Calculations on the (11-20) face of L11 PtCu (t_film = 5.4 Å) with MEAM (force field) yield a surface energy per unit area of 1.96 J/m^2.
With PBE, we obtain for Li1 P1 Zn1 (F-43m, cubic) a polycrystalline longitudinal elastic wave velocity v_l of 6.044 km/s, a polycrystalline transverse sound velocity of 3.760 km/s and a θ_D from the mean sound velocity of 491.5 K.
Calculations on the (11-20) surface of delafossite PdCoO2 (R-3m) (5.7 Å film) with PBEsol (remark: doubtful: it includes the strain energy of another functional's geometry) yield a surface energy per unit area of 1.75 J/m^2.
Calculations on the (1 0 1) face of B1 Re2 (I4/mcm, tetragonal) (t_film = 5.2 Å) with LDA yield a N(E) within ~0.2 eV of E_F of 0.670 states/eV per atom.